Computed values

| Formula | Case | Functional | Remark | ΔE vs. the mean of the q+1 and q−1 charge states (state q never stable if ΔE > 0) [eV] |
|---|---|---|---|---|
| amorphous phase of In-Ga-Zn-O with 1:1:2 cation stoichiometry | O vacancy with one H 3.4 Å away (charge 0; as H on metal; the missing O was bonded to 1 Ga and 3 Zn; the metals nearest to the vacant site are Zn at 1.8 Å, Ga at 1.8 Å, Zn at 2.9 Å, Zn at 3.4 Å and Zn at 3.4 Å) | hybrid DFT (HSE06) | not checked against measurements; a learned potential made the glass; a separate and much higher structure than the next lower charge's | 1.79 |
| reduced-density amorphous InGaZnO4 (ρ = 5.53 g cm⁻³) | O vacancy holding one H (charge 0; as H on metal; the missing O was bonded to 2 In and 1 Ga; nearest metals In at 1.7 Å, In at 2.1 Å, Ga at 2.9 Å, Zn at 3.0 Å and Ga at 3.1 Å) | hybrid DFT (HSE06) | not checked against measurements; a learned potential made the glass; it may ionize in a larger cell | 0.68 |